Calculated properties

cubic perovskite SrNbO3, -2.25% biaxial strain in the (001) plane
functional: MACE-MPA-0 (machine-learned potential)
elastic strain energy: 17.84 meV per atom
average of the two in-plane principal stresses (tension taken as positive): -9.991 GPa

In3Al2GaSe6, free-standing 2D crystal, +2.25% uniaxial strain along a shortest lattice vector, other dimensions held
functional: CHGNet 0.3.0 (machine-learned potential)
elastic strain energy: 1.202 meV per atom
uniaxial stress (tension positive): 0.542 N/m